r²SCAN gives orthorhombic Sc$_4$BiSe$_2$ in Cmcm a states at Fermi level with spin-orbit coupling of 0.56 per eV per atom.

r²SCAN gives orthorhombic Sr$_3$AuZn in Pmmn a plasma frequency of 3.00 eV, a rms Fermi velocity of 4.09 ×10⁵ m/s, a resistivity times mean free path of 24.5 ×10⁻¹⁶ Ω m², a lowest plasma frequency of 2.72 eV, a highest plasma frequency of 3.23 eV and a resistivity times mean free path along best axis of 22.4 ×10⁻¹⁶ Ω m².